r2SCAN+rVV10 gives a (40-1)-oriented As2Se2S surface (space group C2/m) a surface energy of 0.27 J/m2.
r2SCAN predicts that Hf15PdSi16 (space group Cm) has a volume per atom of 16.9 A^3/atom.
r2SCAN predicts that Pd2TiIn (space group Fm-3m) has a total magnetic moment per atom of 0.00 μ_B/atom.
r2SCAN gives Tm4Pt3 (space group R-3) an E_form of -1.27 eV/atom.
r2SCAN gives U6Ni3Cu3Sb8 (space group C2) a total magnetic moment per atom of 0.75 μ_B/atom.
r2SCAN predicts that SrZnOS (space group P63mc) has a volume per atom of 19.2 A^3/atom.
r2SCAN predicts that a (100)-oriented V6GaSn surface (space group Pm-3) (remark: on the V2Sn side of (100), next to V) has an activation barrier E_a for NH3(ads) dissociation calculated with the r2SCAN functional of 0.68 eV, an energy of dissociatively adsorbed NH3 with adjacent fragments, using the r²SCAN functional of -1.79 eV and a r2SCAN TS energy for NH3 dissociation relative to the gas-phase molecule and clean surface of -0.53 eV.
r2SCAN+rVV10 predicts that TmAgTe2 (space group P-3m1) has a bulk modulus K of 57 GPa.